Calculated properties

GaAs(110) surface without adsorbates, reaction PH3(g) → PH2* + H* (dissociative adsorption; PH2 goes to the Ga atom and H to the P atom) at two bonded surface atoms (bare Ga and bare P), surface supercell of 1.35 nm² by rev-vdW-DF2//r2SCAN+rVV10 (remark: r2SCAN+rVV10 missed its lab check on barriers) -> activation barrier from the adsorbed state 1.16 eV, transition-state energy relative to the separated reactants 0.48 eV, reverse barrier 1.24 eV
bilayer of ZrSSe (S-Zr-Se from the bottom) in AbC BaC stacking, atomic planes listed from the bottom, A/B/C for anions and a/b/c for cations by optB86b-vdW (remark: not checked against measurements; sensitive to the choice of valence shells) -> energy referenced to the AbC AcB stacking order -3.58 meV per unit cell, interlayer spacing d (between the facing atomic planes) 3.042 angstrom
amorphous oxide with a metal composition of In:Ga:Zn = 2:1:3, Zn atom (bonded to 4 O at 1.90 to 1.98 Å), pristine, quenched model 7 by LAK on r2SCAN geometries (remark: such values missed their lab check; a learned potential made the glass) -> C_Q (e²qQ/h) of ⁶⁷Zn 11.9 MHz
gas-phase ion-pair formation e⁻ + Ni(CO)2(NCMe) → Ni(CO)(NCMe)⁻ (rearranged) + CO⁺ + e⁻, NCMe: acetonitrile by B2GP-PLYP-D3(BJ)//ωB97X-D3(BJ) (remark: not checked against measurements; the double hybrid and the other functionals disagree; spin-contaminated) -> E_th (thermochemical, 0 K) 16.73 eV
gas-phase dissociative ionization e⁻ + Zn(Me-amd) → Zn + Me-amd⁺ (rearranged) + 2 e⁻, Me-amd: N,N'-dimethylacetamidinato by CCSD(T)//ωB97X-D3(BJ) (remark: not checked against measurements) -> E_th (thermochemical, 0 K) 9.64 eV
HfO2 (hafnium oxide) (Pca21), yttrium–hydrogen defect pair (Y_Hf–H_i), charge -1, spin 1/2, about C1 symmetry, nucleus: Y with 7 O at 2.19 to 2.36 Å and 1 H at 2.39 Å, part of the defect, 2.39 Å from the atom with the most spin by hybrid DFT (HSE06) (remark: this charge is never the stable one; the electron may be partly the host's own; the isotropic part lacks core polarization) -> A_iso(⁸⁹Y) 4.98 MHz, A_dip(⁸⁹Y) (A∥ = A_iso + 2A_dip) 0.09 MHz
V_Si near the HfSiO4/Si(001) interface, interface 1 (upper (001) face of Si, against HfSiO4), 1.8 Å into the Si, site coordinated by 4 Si, E_F at VBM of Si, Si reference by hybrid DFT (HSE06) (remark: one site in one model; the defect moves or rebonds away from this site; includes a wider rearrangement of the stack; not checked against measurements) -> ΔE_f, charge state 0 2.94 eV
bare tetragonal SrTiO3(001), SrO-ended, ordered monolayer of the carboxylic acid C9H18O2 (R-COOH → RCOO* + H*, R = octyl, H* on a surface anion), 4.95 molecules/nm², 3 per cell by r2SCAN+rVV10 on rev-vdW-DF2 geometries (remark: not checked against measurements) -> ΔE_rxn per molecule (vs uncoated surface + gas, negative if favourable) -2.75 eV